First-principles data

crystal, space group, system, theory, remark, result
tantalum niobium vanadium nitride TaNbVN3, #174, -, r2SCAN, -, (ρλ)_c 35.71 10⁻¹⁶ Ω m²
intermetallic WRuNi2, #123, -, r2SCAN, -, (ρλ)_c 12.36 10⁻¹⁶ Ω m²; total-energy difference E − E_I-4m2 12.64 meV atom⁻¹
intermetallic BaPtGa, #194, -, PBEsol, -, "(ρλ)_c 17.07 10⁻¹⁶ Ω m²; Poisson's ratio from the Hill-averaged bulk and shear moduli 0.412; polycrystalline P-wave velocity 3.003 km/s; speed of sound (shear waves, polycrystal) 1.159 km/s; Debye temperature derived from elastic moduli 132.7 K"
intermetallic Ta2VMo3, #123, lattice fixed to that of Ta2NbMo3, r2SCAN, -, (ρλ)_c 8.137 10⁻¹⁶ Ω m²
barium platinum zinc germanide BaPtZn2Ge, #107, -, r2SCAN, -, (ρλ)_c 18.49 10⁻¹⁶ Ω m²
hafnium nickel silicide HfNi2Si2, #139, uniaxial strain ε = -2% along [001], r2SCAN, -, (ρλ)_c 7.171 10⁻¹⁶ Ω m²; strain-induced change in total energy 2.767 meV atom⁻¹; uniaxial stress (tension positive) -3.500 GPa
LaHfGe, P4/nmm, -, r2SCAN, doubtful: two programs disagree under PBEsol, (ρλ)_c 39.47 10⁻¹⁶ Ω m²
magnesium lanthanum palladium silicide MgLaPd2Si, #119, -, r2SCAN, -, (ρλ)_c 30.70 10⁻¹⁶ Ω m²
Ba4SbAs, #123, lattice fixed to that of Sr4SbAs, r2SCAN, -, (ρλ)_c 39.49 10⁻¹⁶ Ω m²
calcium copper silver silicide CaCuAgSi2, #119, -, r2SCAN, -, (ρλ)_c 11.87 10⁻¹⁶ Ω m²
ScZrIn, P63/mmc, -, r2SCAN, -, (ρλ)_c 6.943 10⁻¹⁶ Ω m²
intermetallic BaMgIn3, #119, -, PBEsol, -, (ρλ)_c 36.34 10⁻¹⁶ Ω m²
YCu2P2, P-3m1, -, r2SCAN, -, (ρλ)_c 12.44 10⁻¹⁶ Ω m²
intermetallic Y2RuZn2, #139, -, PBEsol, -, "(ρλ)_c 10.28 10⁻¹⁶ Ω m²; Poisson's ratio from the Hill-averaged bulk and shear moduli 0.316; polycrystalline P-wave velocity 4.331 km/s; speed of sound (shear waves, polycrystal) 2.247 km/s; Debye temperature derived from elastic moduli 278.5 K"
intermetallic BaZn2Al2, #123, -, r2SCAN, -, (ρλ)_c 20.66 10⁻¹⁶ Ω m²
hcp In, -, -, r2SCAN, -, (ρλ)_c 6.171 10⁻¹⁶ Ω m²; total-energy difference E − E_I4/mmm 19.62 meV atom⁻¹
intermetallic BaSrCa2Zn, #123, -, r2SCAN, -, (ρλ)_c 21.17 10⁻¹⁶ Ω m²
strontium lanthanum palladium arsenide SrLaPd2As2, #164, -, r2SCAN, -, (ρλ)_c 1357 10⁻¹⁶ Ω m²
SrAuIn2Ge, I4mm, -, PBEsol, -, (ρλ)_c 50.11 10⁻¹⁶ Ω m²
zirconium nickel silicide ZrNi2Si2, #139, "+1.5% [001] uniaxial strain, lateral dimensions fixed", PBEsol, -, (ρλ)_c 7.361 10⁻¹⁶ Ω m²; strain-induced change in total energy 2.755 meV atom⁻¹; uniaxial stress (tension positive) 4.234 GPa
Cu3Al2, I4/mmm, -, r2SCAN, -, (ρλ)_c 11.75 10⁻¹⁶ Ω m²
intermetallic Zr2Ta3Ir, #166, -, r2SCAN, -, (ρλ)_c 16.67 10⁻¹⁶ Ω m²
intermetallic Ba3Al2Zn, #123, -, r2SCAN, -, (ρλ)_c 22.44 10⁻¹⁶ Ω m²
calcium gold boride Ca2AuB, #160, lattice fixed to that of Ca2IrB, PBEsol, doubtful: two programs disagree under PBEsol, (ρλ)_c 75.37 10⁻¹⁶ Ω m²